Computed values

We ran r²SCAN on an O atom (bonded to 2 In and 2 Ga; 3.74 Å from the defect) at an O vacancy holding one H (charge +1; as H on metal; the missing O was bonded to 1 In, 1 Ga and 1 Zn; nearest metals Ga at 1.7 Å, Zn at 1.9 Å, In at 2.9 Å, Zn at 3.5 Å and Ga at 3.5 Å) in amorphous In-Ga-Zn oxide (In:Ga:Zn = 1:2:1) (remark: not checked against measurements; a learned potential made the glass; includes a lasting rearrangement of the glass; without the cell's charged background, about 0.2 eV higher per unit of positive charge; with the core hole its sign may differ) and found that its O 1s binding energy shift in the initial-state approximation, relative to the O mean in the pristine film is 0.18 eV and its initial-state O 1s core-level binding energy shift relative to the same atom in the defect-free structure is 0.18 eV. We ran r2SCAN + transition-state theory with a kT/h prefactor on regular Hf-O bonding site near the all-amorphous interface of HfO2 on In2O3 (2.0 Å into the amorphous HfO2 from interface 1, total charge 0, reaction: Hf-O + H2 → Hf-H + H-O) (remark: one path at one site in one model; an end point may not be fully relaxed; not checked against measurements) and found that its log10 of the forward rate constant (s⁻¹) from the ZPE-corrected barrier at 125 °C is -4.9 and its log10 of the forward rate constant (s⁻¹) from the ZPE-corrected barrier at 400 °C is 2.6. When SnO2 (P42/mnm) with Ta on 4.17% of the Sn sites (1.1×10²¹ cm⁻³) (periodic array of neutral dopants, at the undoped r2SCAN lattice, no spin-orbit coupling) is calculated with r²SCAN (remark: not checked against measurements; the Fermi level is uncertain), the Fermi level relative to the conduction band minimum is 1.240 eV. We ran r2SCAN+rVV10//rev-vdW-DF2 on the reaction Cu(hfac)2* → Cu(hfac)* + hfac* on Al-terminated θ-CuAl2(001) precovered with 3.8 CH3 per nm² (1.83 nm² cell, hfac: hexafluoroacetylacetonate) (remark: the same calculation in rev-vdW-DF2 missed its lab check on clean surfaces' barriers; the saddle has no imaginary mode on a rigid slab; the surface itself rearranges; the search may have missed a lower arrangement of the layer; it binds differently on the clean surface) and found that its change in apparent activation energy relative to the clean surface, both measured from the gas phase is -0.15 eV. We ran r²SCAN on an In atom (bonded to 5 O at 2.06 to 2.18 Å) in amorphous In-Ga-Zn oxide (In:Ga:Zn = 2:2:1) (defect-free, quenched sample 2) (remark: such values missed their lab check, which had only other elements; a learned potential made the glass; the sign means little, as η is near 1) and found that its ¹¹⁵In NQCC (C_Q) is 188 MHz and its EFG asymmetry parameter η is 0.90. We ran r2SCAN + Landauer transport on the (211) twin boundary in C11b MoSi2 (remark: this method missed its lab check on pure metals' clean boundaries; sensitive to the cell, as the crystal has few channels) and found that its resistance–area product (RA) is 8.96 fΩ m², its 1 − T̄ (T̄ = mean electron transmission probability) is 51.3 % and its conductance per area from the Landauer formula is 0.05728 ×10¹⁵ S/m². When two-step (AB) thermal ALD of Rh on single-crystal Rh(211), A = Rh(CH2CHCH2)3, B = N2H4 (doses: 10 Pa for 2 s then 100 Pa for 10 s, with 5 s purges) is calculated with a mean-field microkinetic model on RPBE//rev-vdW-DF2 (worse than guessing on published processes) (remark: this model missed its lab check; every site acts as a step edge in the model; the precursor already loosens a ligand as it lands; the model has no sink for the precursor's carbon, so any that stays limits growth), the lowest deposition temperature within the ALD window, scanned from 50 to 400 °C is 275 °C. We ran r2SCAN with HSE06 band edges on a Cr-on-Nb substitution in B-niobia in No. 15 (under the most favourable growth conditions for the dopant, Δμ_Cr = -4.59 eV and Δμ_Nb = -7.36 eV relative to the elemental phases) (remark: not checked against measurements) and found that its E_form at the VBM (q = +1) is -0.12 eV, its E_form at the VBM (q = 0) is 1.69 eV, its E_form at the VBM (q = -1) is 3.93 eV, its E_form at the VBM (q = -2) is 6.21 eV and its defect formation energy at mid-gap is 1.69 eV. When gaseous BH2OH (10 Pa in a N2 background of 100 Pa) is calculated with unimolecular rate theory on CCSD(T)//PBE0-D3(BJ) (remark: the same calculation in ωB97M-V missed its lab check on main-group rates), the log10 of the total unimolecular decomposition rate constant in s⁻¹ at 100 °C, one-step channels is -21.4, the log10 of the total unimolecular decomposition rate constant in s⁻¹ at 200 °C, one-step channels is -14.4, the log10 of the total unimolecular decomposition rate constant in s⁻¹ at 300 °C, one-step channels is -9.9, the log10 of the total unimolecular decomposition rate constant in s⁻¹ at 400 °C, one-step channels is -6.7 and the temperature where the summed rate of all one-step unimolecular decomposition channels equals 0.01 s⁻¹ is 645 °C. When the reaction Si-O + NH3 → Si-NH2 + H-O of one molecule with one Si-O bond in Si4O5N2 in the amorphous state (one representative site, d(Si–O) = 1.62 Å, ∠Si–O–Si = 124°, attacked Si bound to 3 O + 1 N, leaving O to 2 Si) is calculated with transition-state theory on r2SCAN+rVV10 (remark: not checked against measurements; a learned potential made the glass; may be several orders of magnitude too high; the attacked bond doesn't fully break; no tunnelling or back reaction), the base-10 logarithm of the unimolecular rate constant in s⁻¹ for reaction of the pre-reactive complex at 25 °C is -30.8 and the lg r at 25 °C (reaction frequency r per bond in s⁻¹, gas uptake equilibrated at 1 bar) is -34.3. We ran scalar-relativistic ωB97M-V on a pair of neutral O and Nb atoms in vacuum (lowest state found, referenced to the free atoms) (remark: not checked against measurements) and found that its E_int at R = 1 Å is 34.06 eV, its E_int at R = 1.1 Å is 16.35 eV, its E_int at R = 1.2 Å is 5.752 eV, its E_int at R = 1.3 Å is -0.665 eV and its E_int at R = 1.4 Å is -4.442 eV. We ran r2SCAN with spin–orbit coupling + Boltzmann transport with a constant mean free path on Ca2In in No. 62 (r2SCAN-relaxed structure, b < a < c) (remark: the same calculation in r2SCAN missed its lab check) and found that its ordinary Hall effect (OHE) coefficient in a weak a-axis magnetic field at 295 K (negative for electrons) is -1.46 ×10⁻¹⁰ m³/C, its ordinary Hall coefficient for B ∥ b and ω_cτ ≪ 1 at 295 K (R_H < 0 for electrons) is -8.29 ×10⁻¹⁰ m³/C, its low-field ordinary Hall coefficient R_H at 295 K for B ∥ c is -0.543 ×10⁻¹⁰ m³/C and its low-field ordinary Hall constant at 295 K, averaged over field directions (positive if hole-like) is -3.43 ×10⁻¹⁰ m³/C. We ran one-shot HSE06 on r2SCAN+rVV10 orbitals and geometries on a freestanding (111)-oriented nonpolar Pbcn ZrO2 thin film with a thickness of 5 cation layers (H2O adsorbed on both surfaces at 4 per 48 Å² each, indexed to lattice parameters 5.0, 5.6 and 5.2 Å) (remark: not checked against measurements; the Pbcn crystal isn't quite a minimum) and found that its energy above the monoclinic bulk (space group P21/c), with H2O referenced to the free molecule at 0 K is 36.1 meV per cation. When the Al vacancy in Al6Re in No. 63 (Wyckoff position 8f, occupied by Al) is calculated with r2SCAN + defect scattering theory (remark: not checked against measurements; only the initial slope, as a whole at.% may add far less; may not be converged with the cell's size), the orientationally averaged specific residual resistivity (dilute limit) is 40.2 μΩ cm per at.%, the a-axis residual resistivity per atomic percent in the dilute limit is 60.0 μΩ cm per at.%, the dilute-limit defect resistivity per at.% for current along b is 31.3 μΩ cm per at.% and the residual resistivity increase per at.% of defects along [001], dilute limit is 29.3 μΩ cm per at.%. When the dissociation of adsorbed RuO2 into adsorbed RuO and O on N-precovered Ru(0001) (5.9 N atoms per nm²) (cell cross-section 1.02 nm^2) is calculated with optB88-vdW//rev-vdW-DF2 (remark: the same calculation in rev-vdW-DF2 missed its lab check on clean surfaces' barriers), the intrinsic activation energy of the surface step, from the adsorbed reactant is 0.45 eV, the reverse reaction barrier with respect to separately adsorbed products is 0.86 eV and the change in apparent activation energy relative to the clean surface, both measured from the gas phase is 1.22 eV. We ran ωB97M(2)//PBE0-D3(BJ) on the gas-phase reaction GaH2(OtBu) → GaH + tBuOH (remark: not checked against measurements) and found that its single-step enthalpy barrier at 298 K is 234.7 kJ/mol. We ran HISS on an O vacancy in amorphous In-Ga-Zn oxide (In:Ga:Zn = 2:3:1) (174-atom sample no. 4) (remark: a learned potential made the glass; not checked against measurements; the highest saddle's energy is only estimated; corrected for the glass's own relaxation) and found that its activation energy for long-range migration out of the deepest trap site, charge +2 is 1.16 eV. We ran ωB97M-V//ωB97X-D3(BJ) on the gas-phase ligand exchange MoHCp(CO)3 + AlH3 → MoH2(CO)3 + AlH2Cp (remark: not checked against measurements) and found that its TS enthalpy at 298 K relative to separated reactants (singlet pathway, step 1 of 2) is 79.7 kJ/mol. When Al on Si's site next to a vacancy of N in beta-Si3N4 in P63/m (charge -1, spin 1/2, on the N site with 3 Si at a mean 1.73 Å, about Cs symmetry, nucleus: N with 3 Si at 1.72 to 1.75 Å, 4.55 Å from the atom with the most spin) is calculated with r2SCAN on HSE06 geometries, the ¹⁴N nuclear quadrupole coupling constant is -2.07 MHz and the integrated spin magnetization in the atom's Voronoi volume is 0.087 electrons. When a cobalt monosilicide(310) slab in No. 198 (outer planes as cut: Co/Si/Si/Co at depths of 0.0/0.1/0.3/0.5 Å) is calculated with rev-vdW-DF2 (remark: not checked against measurements), the γ_surf is 2.27 J/m2. We ran rev-vdW-DF2 on surface-bound CH3CH2CH2 on silicon-terminated tetragonal WSi2(112) and found that its net Bader charge of the adsorbate is -0.62 e, its ΔWF on adsorption, 1.24 nm² per adsorbate is -0.24 eV and its maximum harmonic vibrational wavenumber of the adsorbate is 3001 cm-1. We ran PBE0-D3(BJ) on gaseous TiHF3 and found that its molecular dipole is 0.18 D, its ε_HOMO is -9.75 eV, its theoretical ε_LUMO − ε_HOMO is 6.80 eV, its E_ZPVE is 35.3 kJ/mol, its entropy at 298 K and standard pressure is 299 J/(mol K) and its calculated harmonic wavenumber of the strongest IR absorption band is 821 cm-1. We ran r²SCAN on interstitial oxygen in amorphous InGaZnO4 (at a site where it rests at charge 0 as a peroxide ion, with O bonded to Ga at 1.88 Å, Zn at 1.98 Å, and O bonded to Zn at 2.02 Å, In at 2.45 Å, Fermi level at the conduction band minimum, against ½O2) (remark: a learned potential made the glass; not checked against measurements, and a related check on crystals missed; one site in one model) and found that its formation energy in charge state 0 is 0.74 eV. We ran r2SCAN+rVV10 on a top Ti atom (originally bonded to 4 O and 2 F) carrying 4 Cl (the surface has 4 F fewer) on anatase TiO2(101) after fluorination to 10.3 F nm⁻² (1.16 nm^2 surface supercell) (remark: a state may be metastable) and found that its Bader atomic charge of Ti is 2.14 e, its Q_Bader(ligands, total) is -2.21 e, its outward displacement of the Ti atom is 2.08 angstrom, its shortest surface bond of the Ti atom is 1.80 angstrom and its number of remaining Ti–surface bonds is 1. We ran scalar-relativistic r2SCAN on a pair of neutral Lu and Au atoms in vacuum (lowest electronic state found, unrestricted calculation) and found that its net number of unpaired spins at a separation of 0.45 Å is 2, its net number of unpaired spins at a separation of 0.5 Å is 0.00, its net number of unpaired spins at a separation of 0.7 Å is 2, its net number of unpaired spins at a separation of 0.8 Å is 2, its net number of unpaired spins at a separation of 0.9 Å is 2 and its net number of unpaired spins at a separation of 1 Å is 2. When free-standing α-Ga2O3 in the corundum structure (R-3c, (11-20) slab, thickness = 6 cation layers) (H2O adsorbed on both surfaces at 2 per 39 Å² each, indexed to lattice parameters 5.0, 5.0 and 13.4 Å) is calculated with PBEsol on r2SCAN+rVV10 geometries (remark: the same calculation in r2SCAN+rVV10 missed its lab check), the γ_surf (mean of both faces, relative to the crystal and free H2O at 0 K) is 0.21 J/m2 and the energy of adsorption on the initially bare film, per H2O (negative when energetically favoured) is -1.507 eV. We ran r²SCAN on glide on (111) with slip vector 1/6[11-2] in indium(III) arsenide in No. 216 (glide set, biaxially compressed by 2% parallel to the slip plane) (remark: not checked against measurements) and found that its unstable stacking-fault energy, relaxed only along the normal is 1117 mJ/m², its position of the unstable stacking fault as a fraction of the slip vector (normal relaxation only) is 0.5, its maximum restoring stress, relaxation along the plane normal only is 14.88 GPa and its GSFE at full slip (normal relaxation only) is 28.7 mJ/m². When a pair of neutral C and Cu atoms in vacuum (lowest-lying state found, central collision (b = 0), energy in the centre-of-mass frame) is calculated with scalar-relativistic MP2 (remark: not checked against measurements), the closest-approach distance at 1 eV is 1.326 angstrom, the closest-approach distance at 3 eV is 1.254 angstrom, the closest-approach distance at 10 eV is 1.111 angstrom, the closest-approach distance at 30 eV is 0.924 angstrom, the closest-approach distance at 100 eV is 0.704 angstrom and the closest-approach distance at 300 eV is 0.529 angstrom. When the reaction Si-N + H2 → Si-H + H-N of one molecule with one Si-N bond in silicon-rich hydrogenated amorphous silicon nitride (SiN:H) with 13% H (modelled as Si52N56H16) (at one 1.71 Å bond picked as typical, with the attacked Si bonded to 4 N, and the leaving N to 3 Si at angles of 105° and 117° to the bond) is calculated with PBE0-D3(BJ) on r2SCAN+rVV10 geometries (remark: the glass is a bond-switching model), the theoretical band gap E_g at Γ of the pristine host (no molecule present) is 3.99 eV and the theoretical supercell band gap at Γ with the unreacted molecule nearby is 4.00 eV. We ran r2SCAN molecular dynamics on one impact of a neutral 25 eV Ar atom on (100)-oriented Si0.5Ge0.5 (2×1 surface reconstruction, termination of 1 Cl/dimer atom) (incident along the normal, aimed at a point 0.1 Å from the highest atom, which is Cl, on a line that passes 0.10 Å from Cl 2.0 Å above the top and 0.75 Å from Ge at the top, slab at 0 K, depths below the host's highest atom, negative above it) (remark: one trajectory, not a mean) and found that its projectile–nearest-atom separation at 63.9 fs is 3.56 angstrom and its projectile–nearest-atom separation at 87.5 fs is 3.98 angstrom. We ran r2SCAN+rVV10 on r2SCAN geometries on an extra Mo atom in amorphous SiOₓ with x = 1.5 (Fermi level at mid-gap) (remark: not checked against measurements; the glass is a bond-switching model; no lower charge was tried) and found that its q of the most stable charge state is 0.00 e. We ran PBEsol on rescaled r2SCAN geometries on the N–vacancy complex in aluminium in No. 225 (vacancies in thermal equilibrium, N2 partial pressure of 1 bar, neglecting compound formation) (remark: not checked against measurements; a site further from the vacancy may bind it more; beyond the dilute limit, so only a formal value) and found that its base-10 logarithm of the solid solubility of nitrogen at 100 °C in atoms per matrix atom is -1.9.